reaction Ti(CH3CH(CH3)O)2* → Ti(CH3CH(CH3)O)* + CH3CH(CH3)O* on N/Ti-terminated TiN(100) / r²SCAN+rVV10//rev-vdW-DF2 (remark: the same calculation in rev-vdW-DF2 missed its lab check) / E$_{TS}$ − E$_{IS}$, with the adsorbed reactant as initial state 2.17 eV
loss of one H from BHOC(CF$_3$)(CHC(CF$_3$)(O))* to form BOC(CF$_3$)(CHC(CF$_3$)(O))* and H* on rhodium (111) / RPBE//rev-vdW-DF2 / E$_{TS}$ − E$_{IS}$, with the adsorbed reactant as initial state 0.02 eV
Si$_2$H$_6$* → 2 SiH$_3$* on Si-precovered Mo(110) (10.7 Si/nm²), cell cross-section 1.12 nm^2 / r²SCAN+rVV10//rev-vdW-DF2 (remark: the same calculation in rev-vdW-DF2 missed its lab check on clean surfaces' barriers) / E$_{TS}$ − E$_{IS}$, with the adsorbed reactant as initial state 0.65 eV / E$_a$,rev (from separately adsorbed products) 2.18 eV / transition-state energy referenced to the vapour-phase reactant 0.25 eV
CH$_3$N(CH$_3$)CHC(CH$_2$)O(ads) → CH$_3$N(CH$_2$)CHC(CH$_2$)O(ads) + H(ads) on Ni-terminated δ-Ni$_2$Si(100) (axes b < a < c) / rev-vdW-DF2 (remark: this method missed its lab check) / E$_{TS}$ − E$_{IS}$, with the adsorbed reactant as initial state 1.01 eV
SiICH$_2$CHCH$_2$* decomposition to CH$_2$CHCH$_2$* + SiI* on an Si-terminated PtSi(011) slab with axes labelled so that b < a < c / rev-vdW-DF2 (remark: this method missed its lab check) / E$_{TS}$ − E$_{IS}$, with the adsorbed reactant as initial state 0.59 eV
breakdown of SiClCH2CHCH2 already adsorbed on Ni/Si-terminated NiSi(111) into CH2CHCH2* and SiCl* / r²SCAN+rVV10//rev-vdW-DF2 (remark: the same calculation in rev-vdW-DF2 missed its lab check; the surface itself rearranges) / E$_{TS}$ − E$_{IS}$, with the adsorbed reactant as initial state 1.09 eV
*SiICH$_3$ → *CH$_3$ + *SiI on the Si-terminated (10$\bar{1}$2) facet of TaSi$_2$ / r²SCAN+rVV10//rev-vdW-DF2 (remark: the same calculation in rev-vdW-DF2 missed its lab check; the surface itself rearranges) / E$_{TS}$ − E$_{IS}$, with the adsorbed reactant as initial state 0.90 eV
reaction Ru(dmpd)2* → Ru(CH3C(CH)CHC(CH2)CH3)(dmpd)* + H* on Ru(0001) precovered with 7.5 NH per nm², 1.59 nm² cell, dmpd: 2,4-dimethylpentadienyl / rev-vdW-DF2 (remark: this method missed its lab check on clean surfaces' barriers; the barrier may be too high, as the path starts above the reactants' lowest state) / E$_{TS}$ − E$_{IS}$, with the adsorbed reactant as initial state 0.58 eV / transition-state energy referenced to the vapour-phase reactant 0.32 eV
SiF$_2$I$_2$* dissociation to SiF$_2$I* + I* on Si-terminated IrSi(011) (cell axes ordered b < a < c) / RPBE//rev-vdW-DF2 (remark: the reactant is unbound in this method, so this means little) / E$_{TS}$ − E$_{IS}$, with the adsorbed reactant as initial state 0.19 eV
WO(N(CH$_3$)$_2$)* decomposition to WO* and N(CH$_3$)$_2$* over W(110) / optB88-vdW//rev-vdW-DF2 (remark: the same calculation in rev-vdW-DF2 missed its lab check) / E$_{TS}$ − E$_{IS}$, with the adsorbed reactant as initial state 1.20 eV
CHCHCHCHCCHC* dissociation to CCHCHCHCCHC* + H* at the (111) surface of nickel / r²SCAN+rVV10//rev-vdW-DF2 (remark: the same calculation in rev-vdW-DF2 missed its lab check) / E$_{TS}$ − E$_{IS}$, with the adsorbed reactant as initial state 0.49 eV
surface reaction CH$_3$OH(a) → CH$_3$O(a) + H(a) on the N termination of ε-TaN(10$\bar{1}$1) / rev-vdW-DF2 (remark: this method missed its lab check) / E$_{TS}$ − E$_{IS}$, with the adsorbed reactant as initial state 0.18 eV / transition-state energy referenced to the vapour-phase reactant -1.31 eV
surface reaction NH(ads) → H(ads) + N(ads) on Al-terminated RuAl(100) / RPBE//rev-vdW-DF2 / E$_{TS}$ − E$_{IS}$, with the adsorbed reactant as initial state 1.72 eV
elementary step RhH(PF$_3$)$_3$* → RhH(PF$_3$)$_2$* + PF$_3$* on Si-terminated RhSi(011) in the MnP structure (b < a < c setting) / optB88-vdW//rev-vdW-DF2 (remark: the same calculation in rev-vdW-DF2 missed its lab check) / E$_{TS}$ − E$_{IS}$, with the adsorbed reactant as initial state 0.34 eV
reaction Ni(iPr-amd)2* → Ni(CH3CH(CH2)NC(CH3)NCH(CH3)CH3)(iPr-amd)* + H* on Al/Ni-terminated NiAl(110) precovered with 2.4 CH3 per nm², 1.64 nm² cell, iPr-amd: N,N'-diisopropylacetamidinate / optB88-vdW//rev-vdW-DF2 (remark: the same calculation in rev-vdW-DF2 missed its lab check on clean surfaces' barriers) / E$_{TS}$ − E$_{IS}$, with the adsorbed reactant as initial state 1.29 eV
reaction Al(CH3CH(CH2)CH3)3Cl* → Al(CH3CH(CH2)CH3)2Cl* + CH3CH(CH2)CH3* on Al-terminated θ-CuAl2(001) / optB88-vdW//rev-vdW-DF2 (remark: the same calculation in rev-vdW-DF2 missed its lab check; only an estimate, as no saddle converged) / E$_{TS}$ − E$_{IS}$, with the adsorbed reactant as initial state 0.35 eV
surface reaction SiI$_2$OCH(CH$_2$N(CH$_3$)$_2$)(CH$_3$)(ads) → dmap(ads) + SiI$_2$(ads) on NiSi$_2$(111) (Si termination), dmap: 1-dimethylamino-2-propoxide / optB88-vdW//rev-vdW-DF2 (remark: the same calculation in rev-vdW-DF2 missed its lab check; the saddle has no imaginary mode on a rigid slab; a reactant or product has no intact minimum) / E$_{TS}$ − E$_{IS}$, with the adsorbed reactant as initial state 0.74 eV
reaction Al(EtCp)I* → AlI* + (EtCp)* on Al/Co-terminated CoAl(110) / r²SCAN+rVV10//rev-vdW-DF2 (remark: the same calculation in rev-vdW-DF2 missed its lab check; the energy of spin polarization is rev-vdW-DF2's; the slab's lower magnetic state isn't used) / E$_{TS}$ − E$_{IS}$, with the adsorbed reactant as initial state 0.59 eV
decomposition of adsorbed Mo(NH$_2$)F$_6$ to adsorbed MoF$_6$ and NH$_2$ over the Mo/N-terminated (001) surface of β-Mo$_2$N / optB88-vdW//rev-vdW-DF2 (remark: the same calculation in rev-vdW-DF2 missed its lab check; the barrier may be too low, as DFT didn't follow the whole path) / E$_{TS}$ − E$_{IS}$, with the adsorbed reactant as initial state 0.38 eV
reaction OH* → H* + O* on Si-terminated tetragonal MoSi2(112) precovered with 7.3 O per nm², cell cross-section 1.24 nm^2 / rev-vdW-DF2 (remark: this method missed its lab check on clean surfaces' barriers; the surface itself rearranges; the layer rearranges into a lower form than its reference; the layer has a lower arrangement that the search missed; counts from the reactant's rearranged layer; may include a further rebuilding of the surface) / E$_{TS}$ − E$_{IS}$, with the adsorbed reactant as initial state 0.44 eV / E$_a$,rev (from separately adsorbed products) 1.57 eV
SiI$_3$ transfer from adsorbed cyclo[CH(SiI$_3$)CHCHCHCH] to the Si-terminated C49-TiSi$_2$(021) surface (axes a < c < b) to leave adsorbed Cp / r²SCAN+rVV10//rev-vdW-DF2 (remark: the same calculation in rev-vdW-DF2 missed its lab check) / E$_{TS}$ − E$_{IS}$, with the adsorbed reactant as initial state 1.25 eV / transition-state energy referenced to the vapour-phase reactant -0.28 eV
surface reaction Hf(NH)Cl_ads → HfNCl_ads + H_ads on HfN(100), Hf/N termination / optB88-vdW//rev-vdW-DF2 (remark: the same calculation in rev-vdW-DF2 missed its lab check; the program warned about an electronic state; the barrier may be too low, as DFT didn't follow the whole path) / E$_{TS}$ − E$_{IS}$, with the adsorbed reactant as initial state 1.17 eV
CH$_3$NH$_2$* → CH$_2$NH$_2$* + H* on the Si-terminated NbSi$_2$(10$\bar{1}$2) surface / rev-vdW-DF2 (remark: this method missed its lab check; the surface itself rearranges) / E$_{TS}$ − E$_{IS}$, with the adsorbed reactant as initial state 1.30 eV
the reaction AlBr2Cl* → AlBr2* + Cl* on Al-terminated γ-TiAl(110) / r²SCAN+rVV10//rev-vdW-DF2 (remark: the same calculation in rev-vdW-DF2 missed its lab check; the slab's lower magnetic state isn't used) / E$_{TS}$ − E$_{IS}$, with the adsorbed reactant as initial state 0.22 eV / transition-state energy referenced to the vapour-phase reactant -1.99 eV
the reaction NH* → H* + N* on Ir(211) / optB88-vdW//rev-vdW-DF2 (remark: the same calculation in rev-vdW-DF2 missed its lab check) / E$_{TS}$ − E$_{IS}$, with the adsorbed reactant as initial state 1.23 eV
dissociation step *SiH$_3$SiH$_2$SiH$_2$ → *SiH$_2$SiH$_2$ + *SiH$_3$ on the (100) facet of CoSi terminated by both Co and Si / rev-vdW-DF2 (remark: this method missed its lab check; an adsorbate has partly split) / E$_{TS}$ − E$_{IS}$, with the adsorbed reactant as initial state 0.41 eV
surface reaction OH(ads) → H(ads) + O(ads) on Si-terminated Mo$_3$Si(110) / rev-vdW-DF2 (remark: this method missed its lab check) / E$_{TS}$ − E$_{IS}$, with the adsorbed reactant as initial state 1.01 eV
dissociation of adsorbed CHCCHCHCHC into adsorbed CCHCHCHC and adsorbed CH on the Ru/Si-terminated (110) surface of CsCl-type RuSi / rev-vdW-DF2 (remark: this method missed its lab check; the barrier may be too low, as DFT didn't follow the whole path) / E$_{TS}$ − E$_{IS}$, with the adsorbed reactant as initial state 1.52 eV
the reaction CH3NH2* → CH3* + NH2* on Al/Rh-terminated RhAl(110) / rev-vdW-DF2 (remark: this method missed its lab check) / E$_{TS}$ − E$_{IS}$, with the adsorbed reactant as initial state 1.96 eV / transition-state energy referenced to the vapour-phase reactant 0.89 eV
the reaction C2H5* → CH3* + CH2* on Si-terminated Mo5Si3(110) / r²SCAN+rVV10//rev-vdW-DF2 (remark: the same calculation in rev-vdW-DF2 missed its lab check) / E$_{TS}$ − E$_{IS}$, with the adsorbed reactant as initial state 2.28 eV
breakdown of CH$_3$CH(C)OH already adsorbed on cobalt (0001) into CH$_3$CHC* and OH* / RPBE//rev-vdW-DF2 / E$_{TS}$ − E$_{IS}$, with the adsorbed reactant as initial state 0.83 eV
elementary step cyclo[CCHCHCHCH]* → cyclo[CCCHCHCH]* + H* on the Al/Ir-terminated IrAl(110) surface / r²SCAN+rVV10//rev-vdW-DF2 (remark: the same calculation in rev-vdW-DF2 missed its lab check) / E$_{TS}$ − E$_{IS}$, with the adsorbed reactant as initial state 0.41 eV